DFT results

r²SCAN predicts that Co3Be4B2 (P-62m) has an E_form of -0.16 eV/atom.